## Fe6Co2PtNi (P4mm), aluminum-for-iron substitution (AlFe) (next to 8 Fe), 3.33% Al-doped
r²SCAN results
density of states within about 0.4 eV of the Fermi level: 0.552 states/eV per atom
spin polarisation near the Fermi level: -52.57 %
net spin moment of the cell: 106.4 μB
largest spin moment on one atom: 3.146 μB

## MoPd2Ge3 (Pmc2_1), neutral molybdenum antisite on the palladium site (MoPd) (5-fold site), 24-atom cell, chemical potentials of the pure elements
AM05 results
remark: doubtful: it includes the strain energy of another functional's geometry
formation energy: 2.15 eV

## CaCu6Si2 (P4/mmm)
GGA-PBEsol results
density of states within about 0.4 eV of the Fermi level: 0.302 states/eV per atom

## In3GaO6 (R-3), magnesium-for-gallium substitution (MgGa) (site 1 of 2), 1 in every 4 substituted
HSE results
theoretical widest gap near the Fermi level: 2.896 eV
theoretical gap between filled and empty levels: 0.000 eV
net spin moment of the cell: 1 μB
largest spin moment on one atom: 0.075 μB

## Fe2CoAl(110) slab (F-43m), 4.0 Å slab
HSE results
remark: doubtful: the run may have ended in a false, metastable or unconverged electronic or spin state
density of states within about 0.2 eV of the Fermi level: 0.284 states/eV per atom
spin polarisation near the Fermi level: 17.78 %
largest spin moment on one atom: 3.078 μB

## RhPt4Al5 (P4/m), (101) surface, 5.6 Å film
r2SCAN+SOC results
work function: 4.52 eV

## Ti3WIr2, (110)-oriented film, slab thickness ca. 9 Å, Miller indices {110} referred to the underlying cubic lattice
HSE03 results
density of states within about 0.2 eV of the Fermi level: 0.700 states/eV per atom

## Hf4ZnInN2 (P-6m2)
N12 results
density of states within about 0.4 eV of the Fermi level: 0.337 states/eV per atom

## Hf4NiAl(101) slab (P4/mcc), 8.1 Å slab
r2SCAN+rVV10 results
density of states within about 0.2 eV of the Fermi level: 0.981 states/eV per atom

## Ti2GaC MAX phase(10-10) slab (P6_3/mmc), 10.5 Å slab
r²SCAN results
mean distance to the nearest neighbour: 2.240 Å
distance between the film's outermost nuclei: 9.310 Å
shortest distance between two atoms: 2.030 Å

## Pt2Se3Te (P2/m), arsenic-for-tellurium substitution (AsTe), 1 in every 4 substituted
rev-vdW-DF2 results
density of states within about 0.4 eV of the Fermi level: 0.261 states/eV per atom

## Ga6NP2As3 (C2), neutral arsenic monovacancy (VAs) (site 3 of 3), 36-atom supercell
HSE results
theoretical widest gap near the Fermi level: 0.202 eV
theoretical gap between filled and empty levels: 0.000 eV

## MnRuNiGa (F-43m)
HSE results
remark: doubtful: it includes the strain energy of another functional's geometry
formation energy: -0.40 eV per atom

## Y3CuZnAg (I4/mmm)
vdW-DF3-opt1 results
formation energy: -0.34 eV per atom

## Pt3Ga (I4/mcm)
rev-vdW-DF2 results
theoretical band gap: 0.00 eV

## TiZr2N (C2/m)
OFR2 results
density of states within about 0.4 eV of the Fermi level: 0.735 states/eV per atom

## A15 V3Pd (Pm-3n), indium-for-vanadium substitution (In(V)), 1 in every 24 substituted
GGA-PBEsol results
substitution energy: 0.40 eV

## V12AuGa3 (Pmmm), neutral vanadium monovacancy (v(V)) (site 3 of 5), 32-atom cell, chemical potentials of the pure elements
HSE results
remark: doubtful: it includes the strain energy of another functional's geometry
formation energy: 2.15 eV

## Ba2Y2Ge2O (I4/mmm)
r²SCAN results
lattice constant a: 4.702 Å
lattice constant c: 17.48 Å

## WPt3(10-10) slab (P6_3/mmc), 9.5 Å slab
HSE results
work function: 5.39 eV

## Ta2Nb5Co6(10-11) slab (R-3m), 4.2 Å slab
GGA-PBEsol results
work function: 4.22 eV

## In8P3As5 (P3m1), neutral arsenic monovacancy (VAs) (site 4 of 5), 48-atom supercell
HSE results
theoretical gap between filled and empty levels: 0.000 eV
largest spin moment on one atom: 0.091 μB

## Sr3TiAl2O9 (P-3m1), neutral Al vacancy, 45-atom cell, from the pure elements
r²SCAN results
formation energy: 14.25 eV

## β-cristobalite-type germanium(IV) oxide (I-42d)
HSE results
remark: doubtful: two programs disagree under PBEsol
lattice constant a: 5.124 Å
mean distance to the nearest neighbour: 1.737 Å
mean distance from Ge to its 4 nearest neighbours: 1.737 Å

## GaAl4N5(001) slab (Immm), 21.7 Å slab
LDA results
remark: doubtful: it includes the strain energy of another functional's geometry
surface energy: 3.48 J/m²

## Pb5Se2Te3 (Immm), (100) surface, 6.7 Å film
LDA results
remark: doubtful: the cells may differ in a second way, such as a distortion that only some of them made, so their differences needn't come from the stated change
electron affinity: 4.48 eV

## Mg2ZrO4(010) slab (C2/m), 6.6 Å slab
HSE results
theoretical smallest direct gap: 4.536 eV

## HfPtGe (P-62m)
r2SCAN+SOC results
density of states within about 0.2 eV of the Fermi level: 0.328 states/eV per atom

## CaBi2O6 (P-31m)
AM05 results
hole mass (harmonic mean over directions): 3.640 m_e

## Mg2Lu Laves phase(10-10) slab, 15.4 Å slab
MS-B86bl results
density of states within about 0.2 eV of the Fermi level: 0.932 states/eV per atom

## Ag5Al2(10-11) slab (R-3m), 5.0 Å slab
r²SCAN results
remark: doubtful: the cells may differ in a second way, such as a distortion that only some of them made, so their differences needn't come from the stated change
distance between the film's outermost nuclei: 4.513 Å

## Fe3Ir (Fm-3m)
mBEEF results
density of states within about 0.4 eV of the Fermi level: 0.561 states/eV per atom
spin polarisation near the Fermi level: -19.71 %
largest spin moment on one atom: 3.004 μB